DFT results

[DFT-HSE06] N dangling bond (back-bonded to two Si atoms) with added F near the Si₄O₅N₂/Si(001) interface, 3.7 Å from interface 2 on the amorphous Si₄O₅N₂ side (remark: one site in one model; the site was built around H, so may be tight; a lower structure may be missing; not checked against measurements): binding energy (positive if bound) relative to interstitial F 4.7 Å into the amorphous Si4O5N2 (Fermi level at the VBM of Si) = -0.21 eV, binding energy (positive if bound) relative to interstitial F 4.7 Å into the amorphous Si4O5N2 (Fermi level at mid-gap of Si) = -1.33 eV, binding energy (positive if bound) relative to interstitial F 4.7 Å into the amorphous Si4O5N2 (Fermi level at the CBM of Si) = -2.46 eV